Within ωB97M-V/C-PCM//B3LYP-D4, the OH⁻-induced splitting of the Si–N bond of the water-solvated silicon nitride cluster Si(NH2)2F-NHSiH3 (4 further explicit waters, etchant at 1 mol/L, associative path) (remark: this method missed its lab check) is found to have a G(reactant complex) − G(separated reactants) at 25 °C of 32.4 kJ/mol, a Gibbs free energy change at 25 °C from the separated reactants to transition state 1 (Si-O bond-forming step) of 58.7 kJ/mol, a relative free energy ΔG of the adduct IM1 at 25 °C (separated reactants taken as zero) of -10.0 kJ/mol, a ΔG of TS2 vs. separated reactants (H transfer, 25 °C) of 24.6 kJ/mol, a second-intermediate free energy referenced to the free reactants (adduct, 25 °C) of 25.9 kJ/mol and a Gibbs free energy change from the separated reactants to the product complex at 25 °C of -24.4 kJ/mol.